{"compound": "PtSi(100) on an YCuO₂(112̄0) substrate, lattice match 3", "method": "r2SCAN+rVV10", "minimum atom–atom distance between film and substrate [Å]": 1.67, "potential step due to the interface dipole [eV]": 2.70}
{"compound": "Fm-3m Ag(100) on C2/m Lu2Si2O7(110)", "method": "r2SCAN+rVV10", "minimum atom–atom distance between film and substrate [Å]": 2.49, "potential step due to the interface dipole [eV]": 0.470}
{"compound": "Mo₀.₇₅W₀.₂₅Te₂/MoTeS bilayer", "method": "r2SCAN+rVV10 with HSE06 band edges", "remark": "this method failed a lab check: barrier for holes", "valence band discontinuity ΔEv (positive if higher in MoTeS) [eV]": -1.08}
{"compound": "SrS(100)/ZnSnSb₂(110) heterojunction", "method": "r2SCAN+rVV10 with HSE06 band edges", "valence band discontinuity ΔEv (positive if higher in SrS) [eV]": -2.02, "conduction band discontinuity ΔEc (positive if higher in SrS) [eV]": 1.04}
{"compound": "Fm-3m Al(100) on Fm-3m PbS(100)", "method": "r2SCAN+rVV10", "minimum atom–atom distance between film and substrate [Å]": 2.35, "potential step due to the interface dipole [eV]": 0.550}
{"compound": "BaSiN₂(010) on a hexagonal MoS₂(0001) substrate", "method": "r2SCAN+rVV10", "work of separation [J/m^2]": 0.567, "minimum atom–atom distance between film and substrate [Å]": 3.31, "potential step due to the interface dipole [eV]": -2.77}
{"compound": "Mo(110)/AlAs(110) interface", "method": "r2SCAN+rVV10 with HSE06 band edges", "remark": "this method failed a lab check: a barrier's change between two metals on one substrate", "electron barrier height [eV]": 0.641, "hole barrier height [eV]": 1.34}
{"compound": "Fm-3m TaC(100) on 6H SiC(10-10)", "method": "r2SCAN+rVV10", "remark": "this method failed a lab check: work of separation", "work of separation [J/m^2]": 2.44}
{"compound": "Pnma SrCaSn(001) on Fd-3m Si(111)", "method": "r2SCAN+rVV10", "minimum atom–atom distance between film and substrate [Å]": 2.73}
{"compound": "Ba₂OTe(001)/cubic CdSe(110) heterojunction", "method": "r2SCAN+rVV10 with HSE06 band edges", "valence band discontinuity ΔEv (positive if higher in Ba₂OTe) [eV]": 0.169, "conduction band discontinuity ΔEc (positive if higher in Ba₂OTe) [eV]": 1.19}
{"compound": "Mg(101̄0) on a FeAl₆(001) substrate, lattice match 4", "method": "r2SCAN+rVV10", "work of separation [J/m^2]": 1.66, "minimum atom–atom distance between film and substrate [Å]": 2.67, "contact potential [eV]": -0.830}
{"compound": "CaCl₂(110) on a Si(100) substrate", "method": "r2SCAN+rVV10", "minimum atom–atom distance between film and substrate [Å]": 2.30, "potential step due to the interface dipole [eV]": -0.233}